{"compound": "InGaZnO4 in a low-density amorphous state at 5.24 g/cm³", "system": "Zn atom (neighbours O at 1.92, 2.03 and 2.24 Å; H at 1.67 Å; nearest metal Zn at 2.88 Å; 1.67 Å from the defect) at an O vacancy holding one H (charge -1; as H on metal; the missing O was bonded to 2 In and 2 Zn; nearest metals In at 1.5 Å, In at 2.1 Å, Zn at 2.5 Å, Zn at 2.6 Å and Ga at 3.9 Å)", "method": "r²SCAN", "remark": "such values missed their lab check; a learned potential made the glass; metals trap two of the electrons, and in HSE06 such forms are almost never as stable as charge +1", "C_Q (e²qQ/h) of ⁶⁷Zn [MHz]": 24.2, "electric field gradient asymmetry parameter": 0.36}